DFT results

Compound	Space group	System	Theory	Substitutional energy [eV]
Nb6VAl	Pm-3	molybdenum atom occupying a vanadium lattice site, on 1 of 4 sublattice sites	r2SCAN+rVV10	-0.17
Au4Sn2Sb	P21/m	gallium atom occupying a gold lattice site (7-fold site), on 1 of 16 sublattice sites	PBEsol	0.22